Computed values

compound; symmetry; functional; remark; net moment [μB per atom]
FeCoP; P-62m; r2SCAN; the magnetic order is undecided; 0.7
Cu2GeO5; R-3m; r2SCAN; -; 0.0